[r2SCAN meta-GGA] Y₂Co₅B₄ (No. 69): avg. Bader vol. (Y) = 13.6 Å3, avg. Bader vol. (Co) = 11.8 Å3, avg. Bader vol. (B) = 9.2 Å3
[r2SCAN meta-GGA] RhCu (No. 166): mean Bader charge on rhodium atoms = -0.20 e, mean Bader charge on copper atoms = 0.20 e